DFT results

Compound; Symmetry; Case; Theory; Longest distance from I to its first shell of neighbours [Å]; Mean transverse strain [%]
SbSI; P21/m; -1% uniaxial strain along [100]; PBE+D3(BJ); 3.370; 0.252